DFT results

LiRhSnTi (F$\bar{4}$3m) | MACE-MPA-0 (machine-learned potential) | shear modulus (Hill average): 58.91 GPa | Young's modulus (Hill average): 156.0 GPa | elastic constant C11: 194.0 GPa | elastic constant C12: 124.2 GPa | elastic constant C44: 83.65 GPa | Poisson's ratio (Hill average): 0.324
Ag$_{4}$Au$_{4}$Sn (I4/mmm) | MACE-MPA-0 (machine-learned potential) | shear modulus (Hill average): 17.34 GPa | Young's modulus (Hill average): 48.90 GPa | elastic constant C11: 108.7 GPa | elastic constant C12: 74.69 GPa | elastic constant C13: 86.19 GPa | elastic constant C33: 107.7 GPa
Ca$_{6}$In$_{2}$O (Fm$\bar{3}$m) | SevenNet-0 (machine-learned potential) | shear modulus (Hill average): 14.75 GPa | Young's modulus (Hill average): 38.30 GPa | elastic constant C11: 45.72 GPa | elastic constant C12: 24.56 GPa | elastic constant C44: 18.44 GPa | Poisson's ratio (Hill average): 0.298
SSb$_{4}$Sc$_{5}$ (I4/mmm) | PET-OMat-S (machine-learned potential) | shear modulus (Hill average): 35.33 GPa | Young's modulus (Hill average): 90.16 GPa | elastic constant C11: 108.8 GPa | elastic constant C12: 65.17 GPa | elastic constant C13: 24.55 GPa | elastic constant C33: 158.1 GPa
Ag$_{7}$Al (Fmmm) | GFN1-xTB (tight binding) | shear modulus (Hill average): 20.86 GPa | Young's modulus (Hill average): 58.54 GPa | Poisson's ratio (Hill average): 0.403 | longitudinal speed of sound in a polycrystal: 3.828 km/s | transverse speed of sound in a polycrystal: 1.542 km/s | elastic Debye temperature: 196.6 K
Co$_{4}$Ga$_{3}$Mg (P4/mmm) | MACE-MPA-0 (machine-learned potential) | shear modulus (Hill average): 75.37 GPa | Young's modulus (Hill average): 193.2 GPa | elastic constant C11: 267.1 GPa | elastic constant C12: 64.45 GPa | elastic constant C13: 116.3 GPa | elastic constant C33: 199.9 GPa
BaCo$_{3}$Ni$_{2}$ (P6/mmm) | PET-OMat-S (machine-learned potential) | shear modulus (Hill average): 18.35 GPa | Young's modulus (Hill average): 51.23 GPa | elastic constant C11: 91.04 GPa | elastic constant C12: 78.25 GPa | elastic constant C13: 64.38 GPa | elastic constant C33: 149.2 GPa
As$_{2}$Br$_{2}$SeTe (Pm) | PET-OMat-S+D3(BJ) (machine-learned potential) | shear modulus (Hill average): 10.80 GPa | Young's modulus (Hill average): 27.89 GPa | Poisson's ratio (Hill average): 0.292
CdSSeSr (R3m) | PBEsol | shear modulus (Hill average): 21.68 GPa | Young's modulus (Hill average): 58.04 GPa | elastic constant C11: 90.14 GPa | elastic constant C12: 50.89 GPa | elastic constant C13: 42.91 GPa
Co$_{2}$Fe$_{3}$Mn$_{2}$ (Cm) | MEAM (force field) (remark: doubtful: this method may have relaxed the cell to another structure than the given one) | shear modulus (Hill average): 41.75 GPa | Young's modulus (Hill average): 115.1 GPa
InSe (indium monoselenide) (P6$_{3}$mc) | r2SCAN+D3(BJ) | shear modulus (Hill average): 14.93 GPa | Young's modulus (Hill average): 37.79 GPa | elastic constant C11: 69.67 GPa | elastic constant C12: 23.33 GPa | elastic constant C13: 11.36 GPa
AlCuIrNi (Pmmm) | PET-OMat-S (machine-learned potential) | shear modulus (Hill average): 69.68 GPa | Young's modulus (Hill average): 186.7 GPa | Poisson's ratio (Hill average): 0.340 | longitudinal speed of sound in a polycrystal: 5.059 km/s | transverse speed of sound in a polycrystal: 2.492 km/s | elastic Debye temperature: 357.7 K